Computed values

When Cu5Ga [Cmmm] is calculated with PBEsol+SOC, the density of states within about 0.2 eV of the Fermi energy is 0.319 states/eV per atom.
When SnSi5C2 [Pmm2] is calculated with GFN1-xTB (tight binding) (remark: doubtful: it relaxed to a cell whose proportions differ from the given one's by over 8%), the density of states within about 0.2 eV of the Fermi energy is 0.399 states/eV per atom.
When NiZnAs [P4/nmm, No. 129] is calculated with MS1, the density of states within about 0.2 eV of the Fermi energy is 0.410 states/eV per atom.
We ran DFT-PBEsol on Rh2PbAs [Pmc21, No. 26] and found that its density of states within about 0.2 eV of the Fermi energy is 0.312 states/eV per atom.
When MoNi7 [P-6m2, No. 187] (biaxially strained by +1% in the (0001) plane, cell otherwise fixed) is calculated with HSE12s, the density of states within about 0.2 eV of the Fermi energy is 0.603 states/eV per atom, the E_strain is 3.556 meV/atom and the average in-plane stress (tensile positive) is 4.994 GPa.
We ran mBEEF on Sr2Pt3AuGa4 [P-4m2, No. 115] ((001) in-plane biaxial strain of -1%) and found that its density of states within about 0.2 eV of the Fermi energy is 0.464 states/eV per atom.
When YZrGe [I4/mmm, No. 139] is calculated with WC, the density of states within about 0.2 eV of the Fermi energy is 1.139 states/eV per atom.
We ran DFT (LDA) on Pb4SiC5 [R3m, No. 160] and found that its density of states within about 0.2 eV of the Fermi energy is 0.395 states/eV per atom.
When Mg4Au3In [R-3m, No. 166] is calculated with BLYP, the density of states within about 0.2 eV of the Fermi energy is 0.299 states/eV per atom.
When CaWMnP2 [I-4m2, No. 119] is calculated with optB86b-vdW, the density of states within about 0.2 eV of the Fermi energy is 0.652 states/eV per atom, the spin polarisation in the vicinity of the Fermi level is -0.14 % and the largest atomic spin magnetic moment is 2.245 Bohr magnetons.
When MgCu4P2 [R-3m, No. 166] ([11-20] axis strained uniaxially by -1%) is calculated with DFT-PBEsol, the density of states within about 0.2 eV of the Fermi energy is 0.157 states/eV per atom, the E_strain is 0.391 meV/atom and the tension-positive uniaxial stress is -0.800 GPa.
When C54 titanium digermanide (biaxially strained by +1% in the (010) plane, cell otherwise fixed) is calculated with WC, the density of states within about 0.2 eV of the Fermi energy is 0.381 states/eV per atom.
When IrRhIn4 [P4/mmm, No. 123] is calculated with DFT-PBEsol, the density of states within about 0.2 eV of the Fermi energy is 0.521 states/eV per atom.
When SnPt2STe4Se [Cm, No. 8] ([001], [010] shear strain component = +4.5%) is calculated with rVV10, the density of states within about 0.2 eV of the Fermi energy is 0.308 states/eV per atom, the E_strain is 2.369 meV/atom and the τ is 0.636 GPa.
When an atomically thin sheet of ordered NbS1.5Te0.5 is calculated with GAM, the density of states within about 0.2 eV of the Fermi energy is 0.783 states/eV per atom.
We ran DFT-PBEsol on niobium gallium carbide [R-3m, No. 166] (keeping the V2GaC lattice) and found that its density of states within about 0.2 eV of the Fermi energy is 0.349 states/eV per atom and its Fermi velocity averaged over the Fermi surface is 6.026 10⁵ m/s.
When YRu3AlBi [P-6m2, No. 187] is calculated with vdW-DF-C09, the density of states within about 0.2 eV of the Fermi energy is 1.042 states/eV per atom, the spin polarisation in the vicinity of the Fermi level is -4.74 % and the largest atomic spin magnetic moment is 0.143 Bohr magnetons.
We ran DFT-PBEsol on VRu2TiN4 [P3m1, No. 156] and found that its density of states within about 0.2 eV of the Fermi energy is 0.446 states/eV per atom.
When Ru2BiO6 [P-31m, No. 162] ((0001) in-plane biaxial strain of +1%) is calculated with DFT (r2SCAN) (remark: doubtful: the average over energy may be far from the value at the Fermi level itself, and can even change the other way), the density of states within about 0.2 eV of the Fermi energy is 0.790 states/eV per atom.
We ran hybrid DFT (HSE06) on Ti3Ga3Al2 [Pmmm] and found that its density of states within about 0.2 eV of the Fermi energy is 0.390 states/eV per atom, its Hill-averaged shear modulus G_H is 83.91 GPa, its Young's modulus (Voigt–Reuss–Hill average) is 203.8 GPa, its ν_VRH is 0.215, its v_L (polycrystal) is 6.532 km/s and its transverse acoustic velocity v_T in polycrystalline form is 3.938 km/s.
When Au2CuZrTe4 [I-42m, No. 121] is calculated with vdW-DF2, the density of states within about 0.2 eV of the Fermi energy is 0.824 states/eV per atom.
When TiRhCu4 [F-43m, No. 216] is calculated with r²SCAN-L, the density of states within about 0.2 eV of the Fermi energy is 0.765 states/eV per atom.
We ran DFT (r2SCAN) on PtNi2Al4 [R-3m] and found that its density of states within about 0.2 eV of the Fermi energy is 0.389 states/eV per atom.
We ran DFT-PBEsol on MnCoPdAu6 [Cm, No. 8] and found that its density of states within about 0.2 eV of the Fermi energy is 0.756 states/eV per atom, its spin polarisation in the vicinity of the Fermi level is -60.66 % and its largest atomic spin magnetic moment is 4.010 Bohr magnetons.